VSe<sub>2</sub> (vanadium diselenide) in P-3m1, As replacing Se, +1.5% (0001) epitaxial strain, dopant fraction 1/16 by LDA (remark: doubtful: it includes the strain energy of another functional's geometry) => substitutional energy 0.98 eV
monoclinic In2AlGaO6 (indium aluminum gallium oxide) in Cm, No. 8 by GGA-PBEsol => average distance from Al to its 4 nearest neighbors 1.804 Å, average distance from Ga to its 4 nearest neighbors 1.850 Å
WMoSe3Te in P3m1, Nb substituting for W, 1 in 4 by PBE0 => theoretical largest energy gap near the Fermi level 0.507 eV, theoretical highest occupied to lowest unoccupied eigenvalue gap 0.000 eV
Li<sub>2</sub>HOI in Pnma, (001) face, 13.0 Å thin film by HSE06@PBE => theoretical band gap 4.82 eV